First-principles data

According to HSE06, monoclinic RbAuCl₃ in C2/m has a calculated bandgap of 2.3 eV.
At the r2SCAN level, monoclinic Zr₆Pd₁₁ in C2/m shows a V/N of 17 Å³ per atom.
At the r2SCAN level, orthorhombic WP shows a G of 129 GPa and an elastic modulus (E) of 326 GPa.
At the RPA, on RPBE's structures level, an orthorhombic NiCuZn(311) slab in Cmmm (sites: 1) shows a ΔE_H* (RPA) of -0.55 eV.
According to r²SCAN+rVV10, a monoclinic ZrSeS(20-1) slab in C2/m has a surface energy per unit area of 0.3 J/m2.
At the r2SCAN level, tetragonal NdNiSb in P4/nmm shows a mass density of 7.99 g cm⁻³, an energy above the convex hull of competing phases of 96 meV atom⁻¹ and a density of states at the Fermi level of 0.40 per eV per atom.
At the r²SCAN+rVV10 level, the (001) surface of Cu2Al2SeS3 in C2 (against: water) shows an E_vac − E_VBM (semilocal DFT) of 5.54 eV and a semilocal electron affinity χ = E_vac − E_C of 3.46 eV.
According to VASP (PBEsol), Ni Σ5(310) GB + B + Zr has a GB segregation energy of -1.62 eV per solute and an embrittling potency of -0.595 eV per solute.
At the VASP (mBJ) level, 9 µm of 2H-BP, doped to 2e15 cm⁻³ shows an electrical breakdown voltage of 705 V, a peak electric field at breakdown of 0.965 MV/cm, a field at which an electron creates 10⁴ electron–hole pairs per centimetre travelled of 1.18 MV/cm and an electron v_d at breakdown of 0.991 10⁷ cm/s.
According to our DFT code (PBEsol), Si: silicon with 1 Cu, 1 Si and 2 H added, in charge state +1, structure 04d5fa has an energy relative to the starting structure of -0.38 eV.
At the r²SCAN, against HSE06's band edges level, interstitial H in trigonal LaTh₃N₅ in P3m1 shows a depth of the donor charge transition level from the CBM of 1.08 eV, a H_i acceptor level above the VBM of 0.83 eV and a deepest defect transition level, from the nearer of the VBM and CBM of 0.83 eV.
At the r2SCAN level, orthorhombic Ba₃Rh₇B₆ in F222 shows a magnetic moment of 0.0 μB/atom.
According to optB86b-vdW, tetragonal InSnF₃ in P4/nmm has a calculated lowest direct bandgap of 3.23 eV.
According to r²SCAN+rVV10, hexagonal Zr₂N₂Se in P6₃/mmc has a magnetic moment of 0.0 μB/atom.
According to r2SCAN, CaPd6Sb in Fm-3m has a heat of formation of -0.5 eV per atom.
At the r²SCAN+rVV10 level, tetragonal Ba₂NbO₄ in I4/mmm shows a V/N of 16 Å³ per atom.